Q: What does r2SCAN+U give for Co2Nb2O7 (space group C2/m)?
A: The ρ is 4.69 g/cm³.